Calculated properties

At the optB88-vdW//rev-vdW-DF2 level, the hydrogen adatom on the (110) face of molybdenum with a pre-existing C5H5 adlayer of 1.7 rings per nm² (1.75 nm² cell) (remark: the same calculation in rev-vdW-DF2 missed its lab check on clean surfaces; the clean surface's cell may differ in width) shows a weakening of adsorption relative to the clean surface (positive if weaker) of 0.02 eV.